When Hf3TaCN3 (space group Pmm2) is calculated with PET-OMAD-S (machine-learned potential), the shear modulus (VRH average) is 153.8 GPa, the VRH Young's modulus is 387.6 GPa, the Poisson's ratio νH in the Hill approximation is 0.260, the longitudinal wave speed cL in a polycrystal is 5.793 km s⁻¹, the polycrystalline transverse sound velocity is 3.299 km s⁻¹ and the Debye characteristic temperature from elastic data is 486.3 K.
When tetragonal Al₄PAs₂Sb (space group P4̄m2) is calculated with PBEsol, the shear modulus (VRH average) is 37.06 GPa, the VRH Young's modulus is 94.50 GPa, the C11 is 128.1 GPa, the C12 is 30.21 GPa and the C13 is 53.11 GPa.
We ran PET-MAD-S 1.6 (machine-learned potential) on monoclinic AuRb₂CsC₄N₄ (space group Cc) and found that its shear modulus (VRH average) is 4.76 GPa, its VRH Young's modulus is 12.93 GPa, its largest normal-mode wavenumber at the simulation cell's Brillouin-zone center is 2136 cm^-1, its excess enthalpy over a mechanical mixture of R3c Cs₃AuC₄N₄ and R3c Rb₃AuC₄N₄ is 2.135 meV/atom, its Poisson's ratio νH in the Hill approximation is 0.357 and its longitudinal wave speed cL in a polycrystal is 2.453 km s⁻¹.
We ran PET-OMAD-S (machine-learned potential) on tetragonal CdMgGe₂P₄ (space group I4̄) and found that its shear modulus (VRH average) is 31.37 GPa, its VRH Young's modulus is 81.85 GPa, its largest normal-mode wavenumber at the simulation cell's Brillouin-zone center is 374.6 cm^-1, its excess enthalpy over a mechanical mixture of I4̄2d MgGeP₂ and I4̄2d CdGeP₂ is -1.176 meV/atom, its Poisson's ratio νH in the Hill approximation is 0.304 and its longitudinal wave speed cL in a polycrystal is 5.399 km s⁻¹.
We ran PET-OMAD-S+D3(BJ) (machine-learned potential) on monoclinic Al₄GaInTe₆ (space group Cm) and found that its shear modulus (VRH average) is 17.00 GPa, its VRH Young's modulus is 42.82 GPa, its largest normal-mode wavenumber at the simulation cell's Brillouin-zone center is 412.7 cm^-1, its excess enthalpy over a mechanical mixture of C2/m GaAl₂Te₃ and C2/m InAl₂Te₃ is 3.578 meV/atom and its Poisson's ratio νH in the Hill approximation is 0.259.
When SrAuNiZn (space group R3m) is calculated with MACE-MPA-0 (machine-learned potential), the shear modulus (VRH average) is 16.29 GPa, the VRH Young's modulus is 44.16 GPa, the C11 is 109.3 GPa, the C12 is 66.18 GPa, the C13 is 18.16 GPa and the C33 is 67.56 GPa.
We ran SevenNet-l3i5 (machine-learned potential) on Sc4Sb3Se (space group Pm-3m) and found that its shear modulus (VRH average) is 31.69 GPa, its VRH Young's modulus is 81.41 GPa, its C11 is 140.3 GPa, its C12 is 24.22 GPa, its C44 is 20.63 GPa and its Poisson's ratio νH in the Hill approximation is 0.284.
When tetragonal Pt₂BaAs₂ (space group I4/mmm) is calculated with PET-OMAD-S (machine-learned potential), the shear modulus (VRH average) is 33.72 GPa, the VRH Young's modulus is 89.45 GPa, the C11 is 157.5 GPa, the C12 is 60.14 GPa, the C13 is 55.44 GPa and the C33 is 122.0 GPa.